Relaxed structures from a DFT study of these cases:
- MoO2Cl2 adsorbed on a full inhibitor layer of bis(dimethylamino)dimethylsilane (bound by SiMe2(NMe2)2 + H* → SiC4H12N* + C2H7N; 1.7 per nm²) on amorphous HfO2 with 6.7 OH per nm²
- the reaction O-H* + MoO2Cl2 → O-MoO2Cl* + HCl at a full inhibitor layer of bis(dimethylamino)dimethylsilane (bound by SiMe2(NMe2)2 + H* → SiC4H12N* + C2H7N; 1.7 per nm²) on amorphous HfO2 with 6.7 OH per nm²
- the reaction O-[C4H12NSi]* + MoO2Cl2 → O-MoOCl2(O[C4H12NSi])* at a full inhibitor layer of bis(dimethylamino)dimethylsilane (bound by SiMe2(NMe2)2 + H* → SiC4H12N* + C2H7N; 1.7 per nm²) on amorphous HfO2 with 6.7 OH per nm²
- the reaction MoO2Cl2 → MoO2Cl* + Cl* at a full inhibitor layer of bis(dimethylamino)dimethylsilane (bound by SiMe2(NMe2)2 + H* → SiC4H12N* + C2H7N; 1.7 per nm²) on amorphous HfO2 with 6.7 OH per nm²
- MoO2Cl2 adsorbed on a full inhibitor layer of bis(dimethylamino)dimethylsilane (bound by SiMe2(NMe2)2 + H* → SiC4H12N* + C2H7N; 1.7 per nm²), less one molecule per cell, on amorphous HfO2 with 6.7 OH per nm²
- the reaction O-H* + MoO2Cl2 → O-MoO2Cl* + HCl at a full inhibitor layer of bis(dimethylamino)dimethylsilane (bound by SiMe2(NMe2)2 + H* → SiC4H12N* + C2H7N; 1.7 per nm²), less one molecule per cell, on amorphous HfO2 with 6.7 OH per nm²
- the reaction O-[C4H12NSi]* + MoO2Cl2 → O-MoO2Cl* + [C4H12NSi]Cl at a full inhibitor layer of bis(dimethylamino)dimethylsilane (bound by SiMe2(NMe2)2 + H* → SiC4H12N* + C2H7N; 1.7 per nm²), less one molecule per cell, on amorphous HfO2 with 6.7 OH per nm²
- the reaction MoO2Cl2 → MoO2Cl* + Cl* at a full inhibitor layer of bis(dimethylamino)dimethylsilane (bound by SiMe2(NMe2)2 + H* → SiC4H12N* + C2H7N; 1.7 per nm²), less one molecule per cell, on amorphous HfO2 with 6.7 OH per nm²

They can include metastable forms and reference structures, such as a clean host or a free molecule. Learned potentials proposed many of the starting structures, and made any amorphous part.

A slab (C4Cl2H25Hf28MoNO65Si), relaxed in r2SCAN+rVV10 with the first 49 atoms held:
127
Lattice="11.0452 0 0 -0.3012 10.8186 0 0 0 30" pbc="T T F"
H 3.936 6.808 6
O 4.147 7.473 6.655
H 0.503 1.544 7.021
H 2.618 3.776 7.005
O 1.034 0.885 7.479
O 1.971 3.436 7.627
H 6.892 8.544 7.691
O 1.544 9.102 7.87
O 9.528 8.735 8.066
Hf 3.057 7.979 8.209
H 4.377 10.627 8.22
O 2.018 6.307 8.3
O 4.565 9.685 8.312
O 6.901 8.257 8.61
Hf -0.088 9.996 8.559
O 10.165 4.413 8.75
Hf 2.333 1.742 8.914
O 4.261 1.958 8.916
Hf 1.026 4.792 8.981
H 6.879 6.044 8.958
O 9.872 0.572 9.287
O 6.962 5.309 9.578
O 7.571 2.533 9.751
Hf 8.725 8.243 9.782
O 1.72 0.124 9.932
Hf 5.617 9.168 10.042
O 1.548 3.061 10.13
Hf 8.717 4.309 10.109
O 3.958 7.954 10.117
Hf 5.618 2.347 10.356
O 9.403 6.454 10.389
O 10.53 9.066 10.431
O 5.564 0.263 10.567
Hf 8.797 1.012 10.78
O 7.66 9.826 10.836
O 0.983 5.385 10.872
O 5.046 4.194 10.951
O 6.887 7.56 10.973
O 9.74 2.813 11.216
Hf 6.206 5.764 11.69
O 1.466 8.172 11.661
Hf 0.733 10.249 11.7
Hf -0.152 6.857 11.828
Hf 0.517 3.438 11.92
O 7.726 4.499 11.956
O 4.279 2.079 12.061
O 6.846 1.814 12.203
Hf 3.387 7.977 12.179
O 5.192 9.052 12.168
O 9.962 0.164 12.237
O 0.987 1.479 12.324
O 4.194 6.113 12.347
O 2.808 10.159 12.519
Hf 5.151 0.298 12.644
O 10.289 5.041 12.587
Hf 7.393 8.716 12.743
Hf 4.024 3.994 12.785
O 9.406 8.093 12.794
O 2.085 3.867 13.159
O 6.77 6.876 13.474
O 6.68 10.442 13.531
Hf 7.462 3.114 13.63
O 5.763 4.211 13.668
O 0.462 9.891 13.699
O 0.398 6.86 13.907
Hf 10.778 1.074 13.957
O 10.954 3.164 14.212
O 8.838 1.717 14.257
O 3.062 8.128 14.259
O 4.347 0.279 14.492
Hf 10.231 5.147 14.571
Hf 10.191 8.579 14.746
Hf 2.233 10.115 14.725
O 8.261 4.732 14.791
H 5.779 4.971 14.93
O 7.935 8.723 14.868
O 1.533 1.237 15.048
O 3.217 5.192 14.991
Hf 7.955 0.123 15.213
Hf 1.861 3.316 15.164
O 6.598 1.78 15.272
O 3.87 2.836 15.294
O 9.663 10.496 15.264
Hf 7.453 6.712 15.357
Hf 1.952 6.796 15.369
H 5.362 9.436 15.511
O 9.47 6.824 15.635
O 0.754 5.055 15.804
O 5.854 5.455 15.832
O 0.985 8.603 15.836
O 5.772 10.053 16.133
Hf 4.88 1.331 16.195
O 3.013 10.658 16.641
Hf 4.188 4.681 16.802
O 6.57 7.716 17.122
O 2.95 6.466 17.169
O 2.342 3.629 17.251
O 5.047 2.915 17.516
H 2.525 10.506 17.454
H 1.662 4.216 17.605
H 6.056 7.011 17.573
Cl 8.099 10.707 17.726
H 3.229 7.056 17.88
Mo 5.763 9.473 18.12
O 5.491 0.29 18.245
H 8.073 4.83 18.447
O 4.35 8.585 18.366
H 5.465 2.962 18.456
O 5.036 5.48 18.485
H 7.906 6.463 19.108
C 7.766 5.403 19.329
Si 5.982 5.054 19.74
H 7.871 2.77 19.836
N 5.834 3.296 19.952
H 8.446 5.149 20.145
Cl 6.77 9.052 20.129
H 6.782 1.448 20.247
H 3.744 3.403 20.197
H 4.431 1.782 20.345
C 6.981 2.511 20.407
C 4.595 2.837 20.583
H 5.4 6.977 21.178
C 5.401 5.892 21.293
H 7.19 2.66 21.475
H 4.383 5.585 21.541
H 4.621 2.946 21.675
H 6.041 5.646 22.145

A slab (C4H25Hf28NO63Si), relaxed in r2SCAN+rVV10 with the first 49 atoms held:
122
Lattice="11.0452 0 0 -0.3012 10.8186 0 0 0 30" pbc="T T F"
H 3.936 6.808 6
O 4.147 7.473 6.655
H 0.503 1.544 7.021
H 2.618 3.776 7.005
O 1.034 0.885 7.479
O 1.971 3.436 7.627
H 6.892 8.544 7.691
O 1.544 9.102 7.87
O 9.528 8.735 8.066
Hf 3.057 7.979 8.209
H 4.377 10.627 8.22
O 2.018 6.307 8.3
O 4.565 9.685 8.312
O 6.901 8.257 8.61
Hf -0.088 9.996 8.559
O 10.165 4.413 8.75
Hf 2.333 1.742 8.914
O 4.261 1.958 8.916
Hf 1.026 4.792 8.981
H 6.879 6.044 8.958
O 9.872 0.572 9.287
O 6.962 5.309 9.578
O 7.571 2.533 9.751
Hf 8.725 8.243 9.782
O 1.72 0.124 9.932
Hf 5.617 9.168 10.042
O 1.548 3.061 10.13
Hf 8.717 4.309 10.109
O 3.958 7.954 10.117
Hf 5.618 2.347 10.356
O 9.403 6.454 10.389
O 10.53 9.066 10.431
O 5.564 0.263 10.567
Hf 8.797 1.012 10.78
O 7.66 9.826 10.836
O 0.983 5.385 10.872
O 5.046 4.194 10.951
O 6.887 7.56 10.973
O 9.74 2.813 11.216
Hf 6.206 5.764 11.69
O 1.466 8.172 11.661
Hf 0.733 10.249 11.7
Hf -0.152 6.857 11.828
Hf 0.517 3.438 11.92
O 7.726 4.499 11.956
O 4.279 2.079 12.061
O 6.846 1.814 12.203
Hf 3.387 7.977 12.179
O 5.192 9.052 12.168
O 9.96 0.164 12.262
O 0.984 1.479 12.341
O 4.173 6.113 12.331
O 2.795 10.178 12.549
Hf 5.153 0.299 12.636
O 10.296 5.039 12.596
Hf 7.387 8.699 12.741
Hf 4.03 3.996 12.779
O 9.41 8.092 12.795
O 2.085 3.893 13.154
O 6.739 6.889 13.464
O 6.695 10.46 13.484
Hf 7.485 3.129 13.605
O 5.785 4.259 13.604
O 0.454 9.905 13.731
O 0.396 6.869 13.92
Hf 10.791 1.062 13.99
O -0.07 3.156 14.223
O 3.019 8.111 14.244
O 8.864 1.729 14.262
O 4.441 0.138 14.531
Hf 10.231 5.154 14.581
O 8.286 4.704 14.809
Hf 10.164 8.599 14.755
O 7.943 8.765 14.836
Hf 2.257 10.088 14.759
H 5.795 4.898 14.902
O 3.207 5.205 15.02
Hf 7.912 0.134 15.136
O 1.569 1.225 15.073
O 6.568 1.873 15.085
Hf 1.864 3.324 15.147
O 3.896 2.856 15.216
Hf 7.433 6.704 15.368
Hf 1.933 6.801 15.375
O 9.628 10.522 15.395
O 9.469 6.841 15.622
O 0.75 5.045 15.824
O 5.875 5.337 15.827
O 0.997 8.619 15.864
Hf 4.927 1.355 16.082
O 3.115 10.702 16.708
O 6.252 10.724 16.712
Hf 4.202 4.662 16.792
O 6.682 7.636 16.979
H 6.15 9.803 17.014
O 2.368 3.577 17.232
O 2.962 6.448 17.179
H 2.502 10.791 17.443
H 6.086 7.124 17.543
O 5.048 2.816 17.558
H 1.691 4.16 17.597
H 7.551 4.555 17.563
H 8.21 2.953 17.856
H 3.148 6.946 17.978
H 5.719 2.994 18.296
C 7.921 3.89 18.345
O 5.018 5.456 18.483
H 8.818 4.333 18.799
N 6.864 3.64 19.327
H 7.62 6.798 19.443
Si 5.895 5.051 19.783
H 7.614 1.754 19.861
C 7.3 2.687 20.34
C 6.997 6.468 20.278
H 6.402 7.328 20.595
H 8.15 3.06 20.929
H 4.22 3.628 20.92
H 6.483 2.457 21.022
H 7.653 6.195 21.108
C 4.787 4.526 21.184
H 4.063 5.32 21.383
H 5.326 4.332 22.113

A slab (C4Cl2H25Hf28MoNO65Si), relaxed in r2SCAN+rVV10 with the first 49 atoms held:
127
Lattice="11.0452 0 0 -0.3012 10.8186 0 0 0 30" pbc="T T F"
H 3.936 6.808 6
O 4.147 7.473 6.655
H 0.503 1.544 7.021
H 2.618 3.776 7.005
O 1.034 0.885 7.479
O 1.971 3.436 7.627
H 6.892 8.544 7.691
O 1.544 9.102 7.87
O 9.528 8.735 8.066
Hf 3.057 7.979 8.209
H 4.377 10.627 8.22
O 2.018 6.307 8.3
O 4.565 9.685 8.312
O 6.901 8.257 8.61
Hf -0.088 9.996 8.559
O 10.165 4.413 8.75
Hf 2.333 1.742 8.914
O 4.261 1.958 8.916
Hf 1.026 4.792 8.981
H 6.879 6.044 8.958
O 9.872 0.572 9.287
O 6.962 5.309 9.578
O 7.571 2.533 9.751
Hf 8.725 8.243 9.782
O 1.72 0.124 9.932
Hf 5.617 9.168 10.042
O 1.548 3.061 10.13
Hf 8.717 4.309 10.109
O 3.958 7.954 10.117
Hf 5.618 2.347 10.356
O 9.403 6.454 10.389
O 10.53 9.066 10.431
O 5.564 0.263 10.567
Hf 8.797 1.012 10.78
O 7.66 9.826 10.836
O 0.983 5.385 10.872
O 5.046 4.194 10.951
O 6.887 7.56 10.973
O 9.74 2.813 11.216
Hf 6.206 5.764 11.69
O 1.466 8.172 11.661
Hf 0.733 10.249 11.7
Hf -0.152 6.857 11.828
Hf 0.517 3.438 11.92
O 7.726 4.499 11.956
O 4.279 2.079 12.061
O 6.846 1.814 12.203
Hf 3.387 7.977 12.179
O 5.192 9.052 12.168
O 9.944 0.16 12.264
O 0.975 1.473 12.326
O 4.188 6.111 12.346
O 2.803 10.172 12.537
Hf 5.151 0.297 12.632
O 10.305 5.049 12.595
Hf 7.395 8.707 12.734
Hf 4.037 3.99 12.768
O 9.412 8.086 12.781
O 2.103 3.861 13.141
O 6.755 6.88 13.474
O 6.689 10.461 13.475
Hf 7.49 3.126 13.606
O 5.776 4.255 13.646
O 0.447 9.912 13.714
Hf 10.788 1.064 13.982
O 0.402 6.887 13.961
O -0.079 3.16 14.196
O 2.967 8.104 14.248
O 8.862 1.736 14.256
O 4.421 0.187 14.514
Hf 10.236 5.183 14.581
Hf 10.17 8.608 14.746
Hf 2.249 10.083 14.747
O 8.285 4.719 14.79
O 7.955 8.776 14.806
H 5.879 4.833 14.955
Hf 7.914 0.133 15.124
O 1.563 1.225 15.051
O 6.567 1.861 15.078
Hf 1.827 3.32 15.143
O 3.116 5.148 15.072
O 3.909 2.863 15.279
Hf 7.427 6.71 15.36
O 9.628 10.532 15.389
Hf 1.91 6.845 15.541
O 9.446 6.86 15.629
O 0.727 5.017 15.824
O 5.942 5.288 15.893
O 0.973 8.688 15.858
Hf 4.941 1.318 16.099
H 4.571 7.408 16.509
Hf 4.212 4.579 16.682
O 6.42 7.848 16.75
O 3.138 10.675 16.683
O 6.236 10.685 16.681
O 3.762 6.917 16.75
H 6.122 9.731 16.894
H 8.334 2.032 17.047
O 2.377 3.474 17.203
H 8.942 3.65 17.328
O 5.233 2.868 17.522
H 2.667 10.53 17.507
H 6.245 7.49 17.626
H 1.736 3.943 17.747
C 8.727 2.701 17.819
O 1.538 6.671 17.771
H 6.093 2.987 18.005
H 9.66 2.268 18.205
Cl 8.002 5.918 18.636
O 3.932 5.238 18.679
H 7.163 0.852 18.851
N 7.717 2.883 18.861
Mo 2.917 6.714 18.866
Cl 4.07 8.688 19.219
C 7.456 1.619 19.571
Si 7.913 4.267 19.908
H 8.341 1.256 20.112
H 10.371 4.264 20.131
H 6.637 1.747 20.28
H 5.505 4.353 20.413
O 2.235 6.553 20.4
C 9.525 4.26 20.821
C 6.428 4.439 20.992
H 9.61 3.377 21.461
H 9.618 5.144 21.454
H 6.432 5.419 21.473
H 6.42 3.685 21.781

A slab (ClH13Hf28MoO65), relaxed in r2SCAN+rVV10 with the first 49 atoms held:
108
Lattice="11.0452 0 0 -0.3012 10.8186 0 0 0 30" pbc="T T F"
H 3.936 6.808 6
O 4.147 7.473 6.655
H 0.503 1.544 7.021
H 2.618 3.776 7.005
O 1.034 0.885 7.479
O 1.971 3.436 7.627
H 6.892 8.544 7.691
O 1.544 9.102 7.87
O 9.528 8.735 8.066
Hf 3.057 7.979 8.209
H 4.377 10.627 8.22
O 2.018 6.307 8.3
O 4.565 9.685 8.312
O 6.901 8.257 8.61
Hf -0.088 9.996 8.559
O 10.165 4.413 8.75
Hf 2.333 1.742 8.914
O 4.261 1.958 8.916
Hf 1.026 4.792 8.981
H 6.879 6.044 8.958
O 9.872 0.572 9.287
O 6.962 5.309 9.578
O 7.571 2.533 9.751
Hf 8.725 8.243 9.782
O 1.72 0.124 9.932
Hf 5.617 9.168 10.042
O 1.548 3.061 10.13
Hf 8.717 4.309 10.109
O 3.958 7.954 10.117
Hf 5.618 2.347 10.356
O 9.403 6.454 10.389
O 10.53 9.066 10.431
O 5.564 0.263 10.567
Hf 8.797 1.012 10.78
O 7.66 9.826 10.836
O 0.983 5.385 10.872
O 5.046 4.194 10.951
O 6.887 7.56 10.973
O 9.74 2.813 11.216
Hf 6.206 5.764 11.69
O 1.466 8.172 11.661
Hf 0.733 10.249 11.7
Hf -0.152 6.857 11.828
Hf 0.517 3.438 11.92
O 7.726 4.499 11.956
O 4.279 2.079 12.061
O 6.846 1.814 12.203
Hf 3.387 7.977 12.179
O 5.192 9.052 12.168
O 9.941 0.16 12.265
O 0.973 1.471 12.325
O 4.185 6.11 12.342
O 2.804 10.174 12.538
Hf 5.149 0.297 12.632
O 10.305 5.048 12.591
Hf 7.389 8.706 12.738
Hf 4.038 3.994 12.767
O 9.405 8.083 12.786
O 2.106 3.854 13.138
O 6.737 6.884 13.47
O 6.686 10.462 13.487
Hf 7.487 3.122 13.608
O 5.776 4.252 13.647
O 0.443 9.908 13.713
Hf 10.785 1.061 13.981
O 0.401 6.888 13.956
O -0.078 3.157 14.193
O 2.968 8.106 14.246
O 8.86 1.733 14.264
O 4.421 0.18 14.52
Hf 10.24 5.178 14.576
Hf 10.164 8.603 14.748
Hf 2.244 10.08 14.746
O 8.285 4.723 14.777
O 7.943 8.765 14.817
O 1.567 1.223 15.047
H 5.889 4.808 14.972
Hf 7.913 0.134 15.138
O 6.565 1.864 15.093
Hf 1.83 3.315 15.14
O 3.12 5.15 15.056
O 3.925 2.868 15.292
Hf 7.44 6.689 15.35
O 9.624 10.525 15.385
Hf 1.908 6.846 15.537
O 9.454 6.849 15.632
O 0.735 5.023 15.807
O 5.955 5.258 15.91
O 0.97 8.684 15.855
Hf 4.939 1.302 16.1
H 4.584 7.402 16.503
Hf 4.193 4.593 16.673
O 3.778 6.911 16.735
O 3.133 10.661 16.682
O 6.243 10.7 16.704
O 6.558 7.737 16.861
H 6.142 9.773 16.997
O 2.345 3.513 17.196
H 2.655 10.525 17.504
O 5.103 2.821 17.581
H 1.681 3.997 17.698
H 6.311 7.357 17.709
O 1.564 6.655 17.759
H 5.306 2.847 18.518
O 3.971 5.241 18.674
Mo 2.933 6.704 18.871
Cl 4.063 8.685 19.21
O 2.241 6.528 20.394

A slab (C4Cl2H25Hf28MoNO65Si), relaxed in r2SCAN+rVV10 with the first 49 atoms held:
127
Lattice="11.0452 0 0 -0.3012 10.8186 0 0 0 30" pbc="T T F"
H 3.936 6.808 6
O 4.147 7.473 6.655
H 0.503 1.544 7.021
H 2.618 3.776 7.005
O 1.034 0.885 7.479
O 1.971 3.436 7.627
H 6.892 8.544 7.691
O 1.544 9.102 7.87
O 9.528 8.735 8.066
Hf 3.057 7.979 8.209
H 4.377 10.627 8.22
O 2.018 6.307 8.3
O 4.565 9.685 8.312
O 6.901 8.257 8.61
Hf -0.088 9.996 8.559
O 10.165 4.413 8.75
Hf 2.333 1.742 8.914
O 4.261 1.958 8.916
Hf 1.026 4.792 8.981
H 6.879 6.044 8.958
O 9.872 0.572 9.287
O 6.962 5.309 9.578
O 7.571 2.533 9.751
Hf 8.725 8.243 9.782
O 1.72 0.124 9.932
Hf 5.617 9.168 10.042
O 1.548 3.061 10.13
Hf 8.717 4.309 10.109
O 3.958 7.954 10.117
Hf 5.618 2.347 10.356
O 9.403 6.454 10.389
O 10.53 9.066 10.431
O 5.564 0.263 10.567
Hf 8.797 1.012 10.78
O 7.66 9.826 10.836
O 0.983 5.385 10.872
O 5.046 4.194 10.951
O 6.887 7.56 10.973
O 9.74 2.813 11.216
Hf 6.206 5.764 11.69
O 1.466 8.172 11.661
Hf 0.733 10.249 11.7
Hf -0.152 6.857 11.828
Hf 0.517 3.438 11.92
O 7.726 4.499 11.956
O 4.279 2.079 12.061
O 6.846 1.814 12.203
Hf 3.387 7.977 12.179
O 5.192 9.052 12.168
O 9.977 0.172 12.25
O 1.001 1.499 12.341
O 4.173 6.123 12.357
Hf 5.16 0.297 12.636
O 2.791 10.196 12.562
O 10.315 5.047 12.656
Hf 7.385 8.709 12.749
Hf 4.036 3.936 12.795
O 9.418 8.098 12.8
O 2.071 4.065 13.155
O 6.734 6.925 13.47
O 6.7 10.479 13.502
Hf 7.479 3.175 13.59
O 5.783 4.322 13.611
O 0.444 9.898 13.72
Hf 10.78 1.062 13.976
O 0.417 6.857 13.964
O 8.862 1.762 14.239
O -0.007 3.156 14.232
O 3.02 8.101 14.225
O 4.486 0.083 14.548
O 3.829 2.727 14.741
O 8.265 4.792 14.703
Hf 10.233 5.124 14.668
Hf 10.157 8.613 14.752
O 7.96 8.795 14.837
Hf 2.259 10.128 14.751
O 1.577 1.175 15.013
H 5.775 4.928 14.959
O 6.562 1.965 15.087
Hf 1.91 3.306 15.087
Hf 7.901 0.191 15.152
O 3.172 5.129 15.374
Hf 7.468 6.742 15.376
Hf 1.945 6.9 15.398
O 9.622 10.555 15.394
O 9.499 6.855 15.625
O 5.908 5.403 15.861
O 1.013 8.67 15.871
Hf 4.851 1.497 15.957
O 0.807 5.08 15.972
O 3.405 0.011 16.707
O 6.492 0.049 16.699
O 3.301 7.063 17.034
O 6.803 7.667 17.02
H 6.046 9.97 17.039
H 0.754 2.032 17.106
O 1.384 2.763 17.141
Hf 4.302 5.158 17.053
Cl 9.626 3.675 17.189
H 2.77 0.192 17.407
O 4.587 3.078 17.375
H 3.35 7.754 17.698
H 6.436 7.182 17.77
Mo 0.742 4.445 18.148
O 2.463 4.773 18.222
H 4.911 3.039 18.377
Cl -0.072 6.56 18.525
H 7.343 3.461 18.56
O 5.274 5.66 18.739
H 6.901 1.769 18.801
C 6.967 2.746 19.291
O 0.391 3.713 19.616
N 5.641 3.163 19.767
H 7.698 2.672 20.105
H 5.067 1.197 20.227
Si 5.527 4.903 20.159
H 7.955 5.396 20.206
C 5.087 2.184 20.701
H 3.161 4.711 20.854
C 7.122 5.493 20.906
H 4.068 2.451 20.976
H 7.044 6.55 21.173
C 4.071 5.133 21.289
H 3.893 6.202 21.438
H 5.686 2.096 21.617
H 7.38 4.941 21.813
H 4.225 4.682 22.272

A slab (C4Cl2H25Hf28MoNO65Si), relaxed in r2SCAN+rVV10 with the first 49 atoms held:
127
Lattice="11.0452 0 0 -0.3012 10.8186 0 0 0 30" pbc="T T F"
H 3.936 6.808 6
O 4.147 7.473 6.655
H 0.503 1.544 7.021
H 2.618 3.776 7.005
O 1.034 0.885 7.479
O 1.971 3.436 7.627
H 6.892 8.544 7.691
O 1.544 9.102 7.87
O 9.528 8.735 8.066
Hf 3.057 7.979 8.209
H 4.377 10.627 8.22
O 2.018 6.307 8.3
O 4.565 9.685 8.312
O 6.901 8.257 8.61
Hf -0.088 9.996 8.559
O 10.165 4.413 8.75
Hf 2.333 1.742 8.914
O 4.261 1.958 8.916
Hf 1.026 4.792 8.981
H 6.879 6.044 8.958
O 9.872 0.572 9.287
O 6.962 5.309 9.578
O 7.571 2.533 9.751
Hf 8.725 8.243 9.782
O 1.72 0.124 9.932
Hf 5.617 9.168 10.042
O 1.548 3.061 10.13
Hf 8.717 4.309 10.109
O 3.958 7.954 10.117
Hf 5.618 2.347 10.356
O 9.403 6.454 10.389
O 10.53 9.066 10.431
O 5.564 0.263 10.567
Hf 8.797 1.012 10.78
O 7.66 9.826 10.836
O 0.983 5.385 10.872
O 5.046 4.194 10.951
O 6.887 7.56 10.973
O 9.74 2.813 11.216
Hf 6.206 5.764 11.69
O 1.466 8.172 11.661
Hf 0.733 10.249 11.7
Hf -0.152 6.857 11.828
Hf 0.517 3.438 11.92
O 7.726 4.499 11.956
O 4.279 2.079 12.061
O 6.846 1.814 12.203
Hf 3.387 7.977 12.179
O 5.192 9.052 12.168
O 9.976 0.171 12.25
O 1.001 1.499 12.34
O 4.173 6.122 12.355
Hf 5.164 0.297 12.639
O 2.79 10.195 12.565
O 10.312 5.047 12.655
Hf 7.387 8.709 12.747
Hf 4.037 3.936 12.794
O 9.42 8.098 12.8
O 2.072 4.064 13.155
O 6.738 6.924 13.468
O 6.702 10.478 13.501
Hf 7.479 3.175 13.59
O 5.781 4.322 13.613
O 0.444 9.897 13.719
Hf 10.778 1.061 13.974
O 0.416 6.854 13.966
O 8.861 1.761 14.239
O -0.01 3.155 14.228
O 3.017 8.097 14.227
O 4.488 0.082 14.549
O 8.264 4.788 14.713
Hf 10.23 5.125 14.664
O 3.826 2.728 14.752
Hf 10.159 8.614 14.753
O 7.962 8.796 14.836
Hf 2.26 10.131 14.751
O 1.574 1.174 15.01
H 5.766 4.946 14.958
O 6.559 1.958 15.073
Hf 1.905 3.304 15.084
Hf 7.902 0.19 15.153
O 3.163 5.13 15.381
Hf 7.466 6.748 15.377
Hf 1.942 6.899 15.401
O 9.623 10.555 15.395
O 9.499 6.855 15.625
O 5.893 5.431 15.854
O 1.012 8.672 15.871
Hf 4.858 1.5 15.961
O 0.795 5.064 15.977
O 3.404 0.022 16.709
O 6.498 0.059 16.706
O 3.284 7.059 17.045
O 6.809 7.684 17.02
H 6.054 9.98 17.048
H 0.764 2.015 17.095
O 1.397 2.744 17.143
Hf 4.296 5.154 17.059
Cl 9.621 3.618 17.215
H 2.766 0.204 17.405
O 4.679 3.095 17.371
H 6.394 7.199 17.745
H 3.33 7.741 17.718
Mo 0.742 4.422 18.148
O 2.465 4.745 18.223
H 5.11 3.091 18.344
Cl -0.065 6.54 18.513
O 5.266 5.709 18.727
H 8.237 4.971 19.143
H 7.6 2.667 19.33
H 6.468 1.316 19.455
O 0.392 3.701 19.622
N 5.613 3.21 19.793
C 6.747 2.283 19.888
H 4.183 1.687 20.042
Si 5.921 4.964 20.017
C 7.745 5.271 20.071
H 7.921 6.343 20.194
H 3.567 3.321 20.3
C 4.425 2.667 20.465
H 7.055 2.112 20.927
H 8.243 4.755 20.895
H 4.577 2.546 21.543
H 3.989 5.444 21.505
C 5.075 5.537 21.572
H 5.304 6.591 21.741
H 5.411 4.981 22.451

A slab (C4H25Hf28NO63Si), relaxed in r2SCAN+rVV10 with the first 49 atoms held:
122
Lattice="11.0452 0 0 -0.3012 10.8186 0 0 0 30" pbc="T T F"
H 3.936 6.808 6
O 4.147 7.473 6.655
H 0.503 1.544 7.021
H 2.618 3.776 7.005
O 1.034 0.885 7.479
O 1.971 3.436 7.627
H 6.892 8.544 7.691
O 1.544 9.102 7.87
O 9.528 8.735 8.066
Hf 3.057 7.979 8.209
H 4.377 10.627 8.22
O 2.018 6.307 8.3
O 4.565 9.685 8.312
O 6.901 8.257 8.61
Hf -0.088 9.996 8.559
O 10.165 4.413 8.75
Hf 2.333 1.742 8.914
O 4.261 1.958 8.916
Hf 1.026 4.792 8.981
H 6.879 6.044 8.958
O 9.872 0.572 9.287
O 6.962 5.309 9.578
O 7.571 2.533 9.751
Hf 8.725 8.243 9.782
O 1.72 0.124 9.932
Hf 5.617 9.168 10.042
O 1.548 3.061 10.13
Hf 8.717 4.309 10.109
O 3.958 7.954 10.117
Hf 5.618 2.347 10.356
O 9.403 6.454 10.389
O 10.53 9.066 10.431
O 5.564 0.263 10.567
Hf 8.797 1.012 10.78
O 7.66 9.826 10.836
O 0.983 5.385 10.872
O 5.046 4.194 10.951
O 6.887 7.56 10.973
O 9.74 2.813 11.216
Hf 6.206 5.764 11.69
O 1.466 8.172 11.661
Hf 0.733 10.249 11.7
Hf -0.152 6.857 11.828
Hf 0.517 3.438 11.92
O 7.726 4.499 11.956
O 4.279 2.079 12.061
O 6.846 1.814 12.203
Hf 3.387 7.977 12.179
O 5.192 9.052 12.168
O 9.973 0.174 12.258
O 1 1.491 12.353
O 4.181 6.121 12.351
O 2.789 10.185 12.55
Hf 5.156 0.297 12.629
O 10.291 5.046 12.598
Hf 7.383 8.701 12.742
Hf 4.042 3.958 12.82
O 9.407 8.103 12.792
O 2.076 3.981 13.15
O 6.745 6.896 13.471
O 6.701 10.469 13.479
Hf 7.5 3.15 13.587
O 5.813 4.302 13.602
O 0.452 9.915 13.735
O 0.383 6.893 13.923
Hf 10.794 1.071 13.995
O -0.064 3.164 14.211
O 3.001 8.113 14.244
O 8.867 1.738 14.261
O 4.465 0.074 14.529
Hf 10.235 5.168 14.582
Hf 10.149 8.61 14.75
O 8.292 4.709 14.821
O 7.941 8.774 14.837
Hf 2.255 10.083 14.758
O 3.887 2.812 14.923
H 5.799 4.878 14.935
Hf 7.908 0.149 15.135
O 1.554 1.243 15.098
O 6.57 1.911 15.059
Hf 1.863 3.341 15.121
O 3.216 5.23 15.11
Hf 7.431 6.704 15.372
Hf 1.909 6.822 15.389
O 9.621 10.532 15.397
O 9.467 6.852 15.626
O 0.768 5.06 15.797
O 5.883 5.317 15.863
O 0.994 8.639 15.876
Hf 4.896 1.42 15.972
O 3.105 10.76 16.696
O 6.228 10.802 16.7
Hf 4.184 4.797 16.862
O 6.685 7.647 16.974
H 6.092 9.891 17.012
O 2.425 3.55 17.189
O 2.984 6.569 17.202
H 2.503 10.778 17.443
O 4.932 2.857 17.504
H 7.609 4.392 17.495
H 6.112 7.154 17.576
H 8.064 2.716 17.749
H 2.694 2.775 17.69
H 3.053 7.064 18.021
H 5.646 2.996 18.227
C 7.891 3.669 18.261
O 5.055 5.509 18.553
H 8.832 3.985 18.728
N 6.807 3.516 19.238
H 7.912 6.544 19.242
H 7.32 1.532 19.689
Si 6.022 5.022 19.761
C 7.31 6.315 20.124
C 7.124 2.474 20.211
H 6.84 7.25 20.441
H 8.013 2.716 20.81
H 6.284 2.318 20.887
H 7.984 5.993 20.922
H 4.295 3.826 21.081
C 5.01 4.63 21.274
H 4.434 5.516 21.554
H 5.619 4.346 22.134
